FGaS, neutral V(S) in a sheet, supercell of 48 atoms by HSE12s → calculated widest gap near the Fermi level 2.932 eV, calculated gap between filled and empty levels 2.932 eV
ferroelectric LiNbO3 [R3c], Pb substituting for Nb, 1 in 8 by DSH → calculated widest gap near the Fermi level 3.332 eV, calculated gap between filled and empty levels 0.000 eV, net spin moment of the cell 1 μB, largest spin moment on one atom 0.294 μB [experimental value: undoped LiNbO3 (R3c): optical gap = 3.8 eV (optical absorption)]
Hg₃Se₂Te₄Zn₃ [Cm], neutral V(Se) (site 1 of 2), supercell of 36 atoms by B3LYP → calculated widest gap near the Fermi level 1.456 eV, calculated gap between filled and empty levels 1.456 eV
Na2GeHfSe4 [P2/m] by MS-PBEl → calculated widest gap near the Fermi level 0.484 eV, calculated gap between filled and empty levels 0.484 eV
AgC4N3 [Ima2] by rVV10 → calculated widest gap near the Fermi level 3.283 eV, calculated gap between filled and empty levels 3.283 eV
HgS₆Zn₅ [P3m1], Cl(S) (site 5 of 6), sublattice concentration 1/24 by PBEsol → calculated widest gap near the Fermi level 0.725 eV, calculated gap between filled and empty levels 0.000 eV
Ag₃C₆CdKN₆ [P312], neutral Hᵢ, supercell of 34 atoms by PBE0 (remark: doubtful) → calculated widest gap near the Fermi level 2.261 eV
La₄N₂Se₃ [C2/c] by DD-RSH-CAM+SOC → calculated widest gap near the Fermi level 2.577 eV, calculated gap between filled and empty levels 2.577 eV
MgZn4S3Te2 [Cm], neutral Te vacancy (next to 1 Mg and 3 Zn), 30-atom cell by GW (G₀W₀@r²SCAN) → calculated widest gap near the Fermi level 1.977 eV, calculated gap between filled and empty levels 1.977 eV
BC₄LiN₄ [P4̄3m], Si(B), sublattice concentration 1/4 by r2SCAN → calculated widest gap near the Fermi level 5.782 eV, calculated gap between filled and empty levels 0.000 eV
O₄VY [Cmcm], Ca(Y), x_Ca = 12.5% by HSE06 → calculated widest gap near the Fermi level 4.933 eV, calculated gap between filled and empty levels 0.000 eV [experimental value: undoped O4VY (I41/amd): band gap = 3.8 eV]
chalcopyrite As₂CdSi [I4̄2d] by PBE0 → calculated widest gap near the Fermi level 1.985 eV, calculated gap between filled and empty levels 1.985 eV [experimental value: band gap = 1.55 eV (chalcopyrite, 298 K, direct)]
S₂SnZn, ultrathin sheet by HSE06 → calculated widest gap near the Fermi level 2.537 eV, calculated gap between filled and empty levels 2.537 eV
BrCl₅Cs₂Ni [I4mm], I(Cl) (site 1 of 2), x_I = 20% by LDA+SOC → calculated widest gap near the Fermi level 2.665 eV, calculated gap between filled and empty levels 0.784 eV
MnN₃Sr₃ [Cmcm], neutral V(Sr) (site 2 of 2), supercell of 28 atoms by HSE06 → calculated widest gap near the Fermi level 0.292 eV, calculated gap between filled and empty levels 0.193 eV, net spin moment of the cell 0.000 μB, largest spin moment on one atom 1.831 μB
ordered CuIn₀.₅Al₀.₅S₀.₅Se₁.₅ [P1], neutral Xeᵢ, supercell of 40 atoms by HSE06 → calculated widest gap near the Fermi level 1.356 eV, calculated gap between filled and empty levels 1.356 eV
AlHO₅S [C2/c], Pb(Al), sublattice concentration 1/4 by LDA → calculated widest gap near the Fermi level 4.111 eV, calculated gap between filled and empty levels 0.143 eV
Ag₂CuFrSe₂ [C2/m], neutral Ag(Cu), supercell of 24 atoms by r2SCAN → calculated widest gap near the Fermi level 1.992 eV, calculated gap between filled and empty levels 1.992 eV
Cl₂CoS₂ [C2/m], N(S) (3-fold site), sublattice concentration 1/12 by DD-RSH-CAM (remark: doubtful: the cells may be in different spin or electronic states, so their differences needn't come from the stated change) → calculated widest gap near the Fermi level 1.050 eV, calculated gap between filled and empty levels 1.050 eV, largest spin moment on one atom 0.201 μB
CaF₆Rb₂Zn [Fm3̄m] by AM05 → calculated widest gap near the Fermi level 5.583 eV, calculated gap between filled and empty levels 5.583 eV
In2Al3P2As3 [Cm], Si substituting for P (next to 4 Al), 1 in 6 by PBEsol → calculated widest gap near the Fermi level 0.824 eV, calculated gap between filled and empty levels 0.000 eV
Ba2MgBi2 [C2/c], Na substituting for Mg, 1 in 6 by HSE06 → calculated widest gap near the Fermi level 1.076 eV, calculated gap between filled and empty levels 0.000 eV
B₂C₂Mg [Pnnm], neutral C(B), supercell of 60 atoms by LC-ωPBE (remark: doubtful) → calculated widest gap near the Fermi level 4.404 eV, net spin moment of the cell 1 μB
MgO₆Pt₃ [Cmmm], Sc(Mg), sublattice concentration 1/4 by r2SCAN → calculated widest gap near the Fermi level 0.343 eV, calculated gap between filled and empty levels 0.000 eV